Calculated properties

With LC-ωPBE-D3(BJ)/SMD//B3LYP-D4, we obtain for the oxidative attack of H₂SO₅ on the Si–Ge bond of the Si(GeH₃)₃–GeH₃ cluster model of SiGe in water (concerted oxidation pathway, 3 extra explicit waters, 1 mol L⁻¹ pre-associated etchant) (remark: this method missed its lab check; ωB97M-V's barriers for Ge and SiGe are far above those from measured etch rates) a Gibbs free energy of activation ΔG‡ at 25 °C for the greatest climb from the reactants or any previously reached minimum of 160.4 kJ mol⁻¹ and a log10 k (Eyring, per bond, k in s⁻¹, 25 °C, 1 M preassociated etchant) of -15.3. With DFT-PBEsol, we obtain for rutile TiO2 with 2 Y for Ti and 1 O vacancy in 8 formula units (lowest arrangement found, (101) film clamped to the lattice of IrO2, space group P1, the ideal rutile cell's axes) (remark: not checked against measurements; the rutile cell is partly reconstructed; the film keeps a shear from its dopants' order) a unit cell parameter a of 4.663 Å, a lattice constant b of 4.481 Å and a c-axis length of 3.211 Å. With DD-PBE0 on HSE06 geometries, we obtain for a Mg substitutional on Si next to a vanadium substitutional on Si in 4H-SiC (4H polytype, charge 0, spin 1/2, on the hexagonal site of Si and the quasi-cubic site of Si, about C1 symmetry, nucleus: C with 3 Si at 1.82 to 1.83 Å and 1 Mg at 2.08 Å, 3.43 Å from the atom with the most spin) an A_iso(¹³C) of 14.3 MHz, a dipolar ¹³C hyperfine coupling constant T (A∥ = a_iso + 2T) of 16.4 MHz and a Voronoi atomic spin population ρ of 0.161 electrons. With LAK on r2SCAN geometries, we obtain for an O atom (bonded to 1 Ga and 3 Zn; 2.93 Å from the defect) at an O vacancy (charge +2; the missing O was bonded to 1 In, 1 Ga and 2 Zn; nearest metals Zn at 1.9 Å, Zn at 2.2 Å, Ga at 2.4 Å, In at 2.6 Å and Zn at 3.1 Å) in amorphous multicomponent oxide with In, Ga and Zn cations in a mole ratio of 5:1:6 (remark: such values missed their lab check; a learned potential made the glass) a ¹⁷O quadrupole coupling constant (C_Q) of -3.00 MHz. With optB88-vdW//rev-vdW-DF2, we obtain for the surface step chd* → cyclo[CH₂CHCHCHCHCH]* + H* on the Mo(110) surface carrying 10.7 preadsorbed O per nm² (1.12 nm² cell, chd: 1,3-cyclohexadiene) (remark: the same calculation in rev-vdW-DF2 missed its lab check on clean surfaces' barriers; the layer rearranges into a higher form than its reference, and a lower one may exist; the layer has a lower arrangement that the search missed) a forward barrier E_a,fwd, referenced to the adsorbed reactant of 0.40 eV. With rev-vdW-DF2, we obtain for solid Cr(C7H8)(C7H5N) (C7H8 has SMILES Cc1ccccc1, C7H5N has SMILES N#Cc1ccccc1) (orthorhombic molecular crystal in Pbca with 8 formula units in the unit cell) (remark: this method missed its lab check on differences between like compounds; this functional's sublimation energies depend on the pseudopotentials) an energy of sublimation in the static-lattice approximation of 112.2 kJ mol⁻¹, a Δ_subH at 298 K of 106.5 kJ mol⁻¹, a rigid-molecule static sublimation energy (in-crystal molecular geometry) of 114.2 kJ mol⁻¹ and an energy of the gas-phase optimised molecule relative to the isolated molecule in its crystal conformation of -2.1 kJ mol⁻¹. Calculations on a Ga dangling bond (backed by two As and one O) with Mg in place of the Ga (charge 0; at the interface; nearest its centre are Mg at 0.0 Å, O at 2.0 Å and O at 2.0 Å) in a stack of Al2O3 on Ga-terminated GaAs(001) with PBEsol on HSE06 geometries (remark: atoms' shifts narrowly missed their lab check; one small model of the interface; includes a wider rearrangement of the stack; atoms move off their sites; the defect has rebonded away from its first site) yield an initial-state O 1s core-level shift (CLS) in binding energy due to the defect for a single atom at 2.0 Å from its centre (lower in value of 2 inequivalent sites there) of -0.61 eV, a defect-induced O 1s XPS binding energy shift in the initial-state approximation for the one atom of the higher-valued of 2 types located 2.0 Å from the center of the defect of -0.08 eV, a defect-induced initial-state O 1s core-level shift for one atom 2.1 Å from the defect center of 0.12 eV, a defect-induced initial-state As 3d core-level shift for one atom 2.5 Å from the defect center of -0.37 eV, a defect-induced initial-state Al 2p core-level shift for one atom 2.6 Å from the defect center of -0.63 eV and a defect-induced initial-state Ga 2p core-level shift for one atom 3.0 Å from the defect center of -0.28 eV. With r2SCAN ΔSCF, we obtain for an O atom (neighbours Zn at 1.87 Å (which has 4 O), Zn at 2.05 Å (4 O), In at 2.12 Å (6 O), In at 2.13 Å (6 O); 3.88 Å from the defect) at an O vacancy holding one H (charge +1; as H on metal; the missing O was bonded to 5 Zn; nearest metals Zn at 1.9 Å, Zn at 2.0 Å, Zn at 2.1 Å, Zn at 2.4 Å and Zn at 2.5 Å) in amorphous In-Zn oxide (In:Zn = 1:2) (remark: not checked against measurements; a learned potential made the glass; without the cell's charged background, about 0.2 eV higher per unit of positive charge) an O 1s XPS binding energy shift vs. the mean over O atoms in the defect-free film of 0.07 eV. Calculations on a Se(O) center in m-ZrO₂ (charge +3, spin 1/2, on the O site with 3 Zr at a mean 2.09 Å, about C1 symmetry, nucleus: Zr with 7 O at 2.03 to 2.30 Å and 1 Se at 3.54 Å, 3.54 Å from the atom with the most spin) with PBEsol on HSE06 geometries (remark: this charge is never the stable one; the sign means little, as η is near 1) yield a C_Q(⁹¹Zr) of 25.6 MHz. With ωB97X-D3(BJ), we obtain for gaseous Sn(OH)Cl3 a permanent dipole moment of 1.39 D. Calculations on Pt on Ga's site in zinc-blende GaP in F-43m (net spin 2 μB at charge +1 and 3 μB at charge 0) with DD-r2SCAN (remark: the spin is unsure; such values missed their lab check) yield a vertical emission energy for recombination of a conduction band electron with the defect in charge state +1 of 1.89 eV, an E_opt (vertical), electron photoionization to the conduction band from charge 0 of 2.13 eV, a vertical transition energy for radiative hole capture, initial charge state 0 of 0.22 eV and a vertical hole photoionization energy of the defect in charge state +1 of 0.46 eV. With RPBE//rev-vdW-DF2, we obtain for the reaction SiH2I2* → SiH2I* + I* on Ni-terminated δ-Ni2Si(100) (axes b < a < c) precovered with 5.7 Cl per nm² (1.05 nm² cell) (remark: not checked against measurements; an adsorbed state may be short-lived; it may split as it lands) an energy change of the surface reaction, each species adsorbed on its own of -0.95 eV. With HSE06-D3(BJ)//r2SCAN+rVV10 with a CCSD(T) cluster correction, we obtain for the reaction Zn-O-H* + AlMe3 → Zn-O-AlMe2* + CH4 (next cycle's ligand exchange; following O-H* + ZnMe2 → O-ZnMe* + CH4 and then O-ZnMe* + H2O → O-Zn(OH)* + CH4; the grafted Zn is bonded to one O and one OH of the surface) on α-cristobalite SiO₂(101) with a single-silanol density of 4.9 nm⁻² (1.63 nm² surface cell) (remark: not checked against measurements) a reactant adsorption energy (negative if bound) of -1.96 eV, an energy of reaction ΔE_r (reactants and products both separated) of -2.20 eV and a reaction energy from isolated reactants to adsorbed products (before desorption) of -2.10 eV. With DFT (LDA), we obtain for a bilayer of WSiGeN4 (N-Si-N-W-N-Ge-N from the bottom) on MoSi2N4 sliding from AbBcBbA BcCaCcB to AbBcBbA CaAbAaC stacking (sites lettered from the bottom, anions in capitals, strained to a common lattice) (remark: not checked against measurements) a unit cell length a of 2.905 Å, a change in the electrostatic potential jump, upper minus lower vacuum of -304.6 mV, a switchable vertical polarization in 2D (half the absolute difference in areal dipole density between the two states) of 1.349 pC/m, a sliding barrier (out of AbBcBbA CaAbAaC stacking) of 10.74 meV per unit cell, a sliding barrier per area (out of AbBcBbA CaAbAaC stacking) of 1.470 meV/Å² and a sliding barrier (out of AbBcBbA BcCaCcB stacking) of 10.69 meV per unit cell. Calculations on interstitial C in TaSi2 in P6222 (most stable site, C next to 2 Si and 1 Ta, C taken from CH4 with release of H2) with PBEsol on rescaled r2SCAN geometries (remark: not checked against measurements) yield an energy of solution ΔE_sol (ZPE not included) of 4.75 eV and an impurity solution energy after r2SCAN zero-point correction of 4.23 eV. With HSE06 on r2SCAN geometries, we obtain for a Zn atom (bonded to 4 O; 4.00 Å from the defect) at an O vacancy holding one H (charge -1; as H on metal; the missing O was bonded to 2 Ga and 1 Zn; nearest metals Ga at 1.6 Å, Ga at 1.6 Å, Zn at 2.3 Å, Ga at 2.9 Å and Ga at 3.1 Å) in non-crystalline Ga-Zn oxide of metal composition Ga:Zn = 5:1 (remark: such values missed their lab check; a learned potential made the glass; metals trap two of the electrons) a QCC C_Q for Zn-67 of -16.1 MHz.